Calculated properties

* C6H16O4P2 (P-1, no. 2): r2SCAN+D3(BJ) (remark: doubtful) harmonic average of the effective mass of holes over crystal directions 1.579 m_0
* CuBiO2 (P63/mmc, no. 194): LDA+U harmonic average of the effective mass of holes over crystal directions 1.279 m_0
* Cu4P3S4 (P-1, no. 2): DFT-PBEsol harmonic average of the effective mass of holes over crystal directions 1.323 m_0
* C3H6CrN2O6 (P21/m), -0.75% biaxial strain in the (001) plane: DFT-r2SCAN (remark: doubtful) harmonic average of the effective mass of holes over crystal directions 5.139 m_0
* CaOF (C2/m, no. 12): r2SCAN+rVV10 (remark: doubtful) harmonic average of the effective mass of holes over crystal directions 7.682 m_0
* ZnTlGaSe2Te2 (C2, no. 5), in the unit cell of ZnInGaSe2Te2: TASK harmonic average of the effective mass of holes over crystal directions 0.243 m_0
* AuRhS2 (P63/mmc, no. 194): N12 harmonic average of the effective mass of holes over crystal directions 0.939 m_0, arithmetic mean of the Voigt and Reuss shear moduli 35.11 GPa, E_VRH 95.69 GPa, elastic constant C11 148.5 GPa, elastic constant C12 65.08 GPa
* CsRhSe2 (R-3m): DFT-PBEsol harmonic average of the effective mass of holes over crystal directions 0.861 m_0
* PbAu2SiSe4 (I222, no. 23), in the unit cell of BaAu2SiSe4: MS0 harmonic average of the effective mass of holes over crystal directions 0.714 m_0
* ZrTeSe4 (C2/m, no. 12): MS2 harmonic average of the effective mass of holes over crystal directions 0.173 m_0
* ordered Ba0.5Sr0.5TiO3 (R3m, no. 160): BEEF-vdW (remark: doubtful) harmonic average of the effective mass of holes over crystal directions 1.503 m_0
* SeO2 (P212121, no. 19): r2SCAN+D3(BJ) (remark: doubtful) harmonic average of the effective mass of holes over crystal directions 4.976 m_0
* C6H4F8N2O6 (P-1), -1% uniaxial strain along [100]: r2SCAN+rVV10 (remark: doubtful) harmonic average of the effective mass of holes over crystal directions 4.699 m_0
* ZnAl2O4 (Cmcm, no. 63): DFT-r2SCAN harmonic average of the effective mass of holes over crystal directions 1.454 m_0
* CB4Cl6O (R3m), at 1.5 GPa: rev-vdW-DF2 (remark: doubtful) harmonic average of the effective mass of holes over crystal directions 5.389 m_0
* BaMoSe4 (I41/a, no. 88): DFT-r2SCAN harmonic average of the effective mass of holes over crystal directions 1.006 m_0
* C6NH6Br3 (P21/m, no. 11), biaxially strained by -1% in the (001) plane: rev-vdW-DF2 (remark: doubtful) harmonic average of the effective mass of holes over crystal directions 2.253 m_0
* InAl3STe5 (Cm), at 4.5 GPa: rVV10 harmonic average of the effective mass of holes over crystal directions 0.600 m_0
* C3H3IO2 (Cmce, no. 64): rVV10 (remark: doubtful) harmonic average of the effective mass of holes over crystal directions 3.084 m_0
* KZnCoH6 (P312, no. 149), pressure: 5 GPa: TASK harmonic average of the effective mass of holes over crystal directions 2.438 m_0
* PbTiO3 (Amm2, no. 38): WC harmonic average of the effective mass of holes over crystal directions 0.463 m_0
* HfSn2S6, sheet, both in-plane lattice constants changed by +2.4%: DFT-r2SCAN (remark: doubtful) harmonic average of the effective mass of holes over crystal directions 0.428 m_0
* ordered Zr0.5Ti0.5PdSi (R3m, no. 160): DFT-r2SCAN harmonic average of the effective mass of holes over crystal directions 0.694 m_0, median of the optical transition energies 2.858 eV
* C2N2Te3 (Pnma, no. 62): HSE06+D3(BJ) (remark: doubtful) harmonic average of the effective mass of holes over crystal directions 0.744 m_0